Simulation summary

Task: estimate the r2SCAN result for the (110) facet of NH4BPO4F (space group P213) (terminated by 2 H (out of 3 H), with a half layer of N2O2, H, H (out of 3 H) and H beneath, from the bulk band edges).
Answer: electron affinity χ 0.94 eV

Q: What does HSE06 give for the (010) surface of BaMo2O2(P2O7)2 (space group P21/c) (ending in half a plane of O over half a plane of O, MoP, O, O, O, O, P, O, O, Ba, O, O, P, O, O, O, O, MoP, 2 O, 2 O and MoP, from the bulk band edges)?
A: The electron affinity χ is 4.54 eV.

Task: estimate the r2SCAN result for the (010) facet of Na3La2(BO3)3 (space group Amm2) (LaB-terminated, with O beneath, from the bulk band edges).
Answer: electron affinity χ -0.35 eV

Q: What does HSE06 give for the (0001) surface of MoSeS (space group P-6m2) (ending in S over Mo, from the bulk band edges)?
A: The electron affinity χ is 4.60 eV.